Simulation summary

[r²SCAN] Si-doped Cu Σ5 (310)[001] symmetric tilt grain boundary (fcc), Cu substitutional site, 1.1 Å off the boundary plane, 1 solute/0.81 nm² (remark: this method missed its lab check): solute segregation energy, referenced to a substitutional site in bulk Cu (negative values favour segregation) = -0.33 eV